First-principles data

HSE06 run on LiCrTcO₄ [No. 44] finished: calculated smallest direct gap = 3.22 eV
r2SCAN+rVV10 run on BiAuTe₂ [No. 194] finished: ΔEf = 0.01 eV/atom
r2SCAN+rVV10 run on PbThF₆ [No. 174] finished: calculated electronic band gap = 5.84 eV
derived from G0W0 with the Bethe-Salpeter equation (from r2SCAN) run on MgAl₂TiO₆ [No. 146] finished: calculated abs(Eg,opt − 5.2 eV) = 0.26 eV
r2SCAN, harmonic run on cesium uranate [No. 139] finished: lowest zone-center optical phonon frequency from r2SCAN (imaginary modes shown as negative) = 67 cm⁻¹, ω_max(Γ) (r2SCAN, no LO-TO splitting) = 667 cm⁻¹, lowest r2SCAN phonon frequency at zone-boundary points q = G/2 (negative if imaginary) = 20 cm⁻¹, r2SCAN most negative phonon frequency (0 if no imaginary modes) = 0 cm⁻¹, upper limit of the r2SCAN phonon spectrum = 757 cm⁻¹, r²SCAN mean phonon frequency = 234 cm⁻¹
r2SCAN run on Hf₅Sn₂Sb₂ [No. 63] finished: ΔEf = -0.49 eV/atom
a learned potential, in random cells that it relaxed and DFT didn't run on CuNiO₂ [No. 141], pair: Cu Ni finished: MLIP ordering energy = 39 meV atom⁻¹
r2SCAN run on Cs2NiAs2 [Immm] finished: ΔEf = -0.48 eV/atom
r2SCAN run on Mn₂Co₄GaSi [No. 123] finished: magnetic moment per atom = 1.14 μ_B/atom
r2SCAN+U run on LiMn₅O₁₀ [No. 8] finished: magnetic moment per atom = 1.00 μ_B/atom
r2SCAN+rVV10 run on Ta3CN [P3m1] finished: mass per unit volume = 15.13 g cm⁻³, energy above the lowest-energy combination of other phases = 127 meV atom⁻¹, cohesive energy per atom = 8.38 eV/atom, total density of states (TDOS) at EF = 0.14 per eV per atom
r2SCAN run on FePt5Ga2 [Cmmm] finished: mass per unit volume = 16.55 g cm⁻³, energy above the lowest-energy combination of other phases = 17 meV atom⁻¹, cohesive energy per atom = 5.34 eV/atom, total density of states (TDOS) at EF = 0.27 per eV per atom
r2SCAN+U fit to orders run on KMnCrF6 [F-43m] finished: magnon bandwidth W from a fit to the energies of magnetic configurations = 29 meV, Weiss constant from a fit to ordered spin states = 88 K, Dsw (energy-mapping method) = 30 meV Å² [measured: KMnCrF6 (tetragonal): Curie-Weiss temperature -20.6 K]
r2SCAN+rVV10 run on CsSrBi [No. 62] finished: bulk modulus B = 20 GPa
PBEsol run on Tl2PbO2 [P-3m1] finished: ΔEf = -0.71 eV/atom
r2SCAN+rVV10 run on BaAl₃(HPO₄)(PO₄)(OH)₆ [No. 8] finished: mass per unit volume = 3.44 g cm⁻³, energy above the lowest-energy combination of other phases = -18 meV atom⁻¹, cohesive energy per atom = 5.20 eV/atom [measured: density 3.41 g/cm³ (gorceixite, calculated from cell, X-ray)]